Crystal; Case; Functional; Remark; Energy cost of removal at the easiest site found, with any ligands abstracted from the surface [eV]
amorphous HfO2 with an initial OH density of 6.7 × 10¹⁴ cm⁻², after adsorbing 5.0 × 10¹⁴ HCl cm⁻²; removal of one surface atom as HfCl4(g), 1.20 nm² cell; RPBE//r2SCAN+rVV10; "not checked against measurements; a rebuilt layer, which a real surface needn't reach; an upper bound; one patch of a glass that a learned potential made"; 1.65
initially bare Si(100), with buckled dimers (p(2×2)), after adsorbing 8.5 F per nm²; removal of one surface atom as SiF4(g), 1.18 nm² cell; rev-vdW-DF2//r2SCAN+rVV10; "not checked against measurements; a rebuilt layer, which a real surface needn't reach; an upper bound"; 3.15
Al(111) surface carrying 29.0 adsorbed hydrogen atoms per nm², with no termination before adsorption; removal of one surface atom as Al(g), 0.83 nm² cell; rev-vdW-DF2//r2SCAN+rVV10; "not checked against measurements; a rebuilt layer, which a real surface needn't reach; an upper bound"; 3.18
rearranged OH-bearing amorphous Al2O3 slab with 5.4 Br atoms per nm² in place of OH; removal of one surface atom as AlBr3(g), 1.11 nm² cell; RPBE//r2SCAN+rVV10; "not checked against measurements; a rebuilt layer, which a real surface needn't reach; an upper bound; one patch of a glass that a learned potential made"; 3.08
Cu(111) surface carrying 4.6 adsorbed iodine atoms per nm², with no termination before adsorption; removal of one surface atom as CuI2(g), 0.66 nm² cell; RPBE//r2SCAN+rVV10; "not checked against measurements; an upper bound"; 2.99
AlN(10-10), with one F on each top Al and one H on each top N, after adsorbing 1.1 HF per nm²; removal of one surface atom as NH3(g), 0.93 nm² cell; rev-vdW-DF2//r2SCAN+rVV10; "not checked against measurements; an upper bound"; 2.29
initially clean Ge(100)-p(2×2) with buckled dimers after adsorption of 4.7 HF molecules per nm²; removal of one surface atom as GeF4(g), 1.28 nm² cell; rev-vdW-DF2//r2SCAN+rVV10; "not checked against measurements; a rebuilt layer, which a real surface needn't reach; an upper bound"; 3.00
initially bare InP(110), after adsorbing 16.3 H per nm²; removal of one surface atom as InH(g), 1.47 nm² cell; RPBE//r2SCAN+rVV10; "not checked against measurements; a rebuilt layer, which a real surface needn't reach; an upper bound"; 1.62